1. HfTiN (Cmmm), neutral vacancy on the Ti sublattice (V_Ti), 24-atom cell: DFT (LDA) average DOS within approximately ±0.4 eV of the Fermi level 0.572 states/eV per atom